Compound	Space group	Case	Method	Remark	Calculated E_g [eV]	measured
niobium carbide	P-6m2	-	r2SCAN	-	0.00	NbC (NaCl type, Fm-3m): band gap 0 eV (a metal, no gap)
Al2NP	R3m	+2% biaxial strain in the (11-20) plane	PBEsol	-	0.00	-
Co4HfZrSi4	C2/m	-0.8% biaxial strain in the (001) plane	PBE	-	0.00	-
magnesium alanate	-	ultrathin sheet	PBEsol	-	4.47	-
wurtzite cadmium sulfide	P6_3mc	-0.75% biaxial strain in the (0001) plane	HSE06	-	2.14	unstrained CdS (P63mc): band gap 2.4 eV (bulk)
Ga7Te10	R32	+2.4% uniaxial strain along [1-100]	HSE06@PBE	-	1.56	-
Al3B3N5P	P3m1	-	rev-vdW-DF2	-	0.00	-
VTiMoNbSi4	Pmm2	-2.4% biaxial strain in the (010) plane	r2SCAN	-	0.00	-
HfNi2	Immm	on the lattice of VNi2	PBEsol	-	0.00	-
tungsten molybdenum telluride (WMoTe4)	P-6m2	-	SCAN	-	0.80	-
K2PbSnBr6	P4/m	at 4 GPa	HSE06@PBE	-	0.79	-
cadmium tin oxide (CdSnO2)	P2_1/m	at 3 GPa	HSE06@PBE	-	0.90	-
tungsten molybdenum nitride (WMo2N3)	P-3m1	+2% biaxial strain in the (0001) plane	optB88-vdW	-	0.00	-
Li2H2OS	Pm	-	HSE06@PBE	-	4.26	-
scandium indium aluminum nitride (Sc2InAlN4)	R3m	+0.5% biaxial strain in the (0001) plane	PBE	-	0.97	-
sodium magnesium vanadium oxide (NaMgVO4)	Cmcm	-	SCAN	-	3.95	-
bismuth niobium carbide (BiNbC2)	P3m1	-	rev-vdW-DF2	-	0.00	-
rock-salt barium selenide	Fm-3m	at 1.5 GPa	PBEsol	-	1.87	BaSe (Fm-3m) at ambient pressure: band gap 3.7 eV
Ge5C3	Cm	-1.5% biaxial strain in the (001) plane	GFN1-xTB (tight binding)	-	0.00	-
cubic perovskite strontium titanate	-	+2.4% biaxial strain in the (110) plane	GW (G₀W₀@PBE)	-	3.05	unstrained SrTiO3 (Pm-3m): band gap 3.2 eV (298 K)
Au5HCl4	I4/mmm	at 1.5 GPa	rVV10	doubtful: the gap is so narrow that the bands may be crossed or inverted	0.04	-
Ni2NBr	P-6m2	at 10 GPa	LDA	-	0.00	-
gallium telluride	-	ultrathin sheet, +1% biaxial strain in its plane	LDA	-	1.32	-
Mg6PAs3	R-3m	-	HSE03	-	1.16	-